First-principles data

Hf2WGa2(100) in P4/mbm, 13.8 Å film by v2-sregTM → electronic DOS in a window of about ±0.2 eV centered on the Fermi energy 0.841 states/eV per atom
ScRhCuSi2 in I-4m2 by PET-OMAD-S (machine-learned potential) → ΔHf -0.79 eV/atom